Computed values

InGaZnO4 in the amorphous state, Ga atom (bonded to 4 O; 3.16 Å from the defect) at interstitial H (charge -1; as a hydroxyl; nearest metals Ga at 2.5 Å, Ga at 2.7 Å, In at 2.8 Å, Ga at 3.2 Å and Zn at 3.2 Å)
functional: HSE06 on r2SCAN geometries
remark: such values missed their lab check; a learned potential made the glass; it may ionize in a larger cell; metals trap two of the electrons, and in HSE06 such forms are almost never as stable as charge +1; includes a lasting rearrangement of the glass
⁷¹Ga QCC (C_Q): 21.9 MHz

alpha-quartz silicon dioxide in P3221, arsenic-for-silicon substitution, total magnetization (μB): 1 for q = 0, 0 for q = -1
functional: DD-r2SCAN
remark: one charge is never the lowest (negative U)
mass-weighted atomic displacement between the relaxed 0 and -1 charge states: 3.17 amu^½ Å
largest atom displacement on changing charge state, 0/-1: 0.24 Å